First-principles data

| formula | system | method | remark | result |
|---|---|---|---|---|
| amorphous HfO₂ film surface with an areal OH density of 6.7/nm² | reaction O-H* + HfCl4 → O-HfCl3* + HCl at a full inhibitor layer of benzotriazole (bound by benzotriazole + OH* → C6H4N3* + H2O; 4.2 per nm²), cell footprint 1.19 nm² | r²SCAN+rVV10 | one patch of a glass that a learned potential made | reacting H-Cl distance at the transition state 1.37 Å |
| amorphous SiO₂ film surface with an areal OH density of 4.1/nm² | reaction O-H* + MoO2Cl2 → O-MoO2Cl* + HCl at a full inhibitor layer of (dimethylamino)dimethyl(octyl)silane (bound by SiMe2(nOct)(NMe2) + H* → SiC10H23* + C2H7N; 2.8 per nm²), cell footprint 1.45 nm² | r²SCAN+rVV10 | an unconfirmed saddle; one patch of a glass that a learned potential made; the slab has a lower form | reacting H-Cl distance at the transition state 1.48 Å; reacting Mo-O distance at the transition state 2.02 Å; reacting O-H distance at the transition state 1.33 Å; reacting Mo-Cl distance at the transition state 2.72 Å |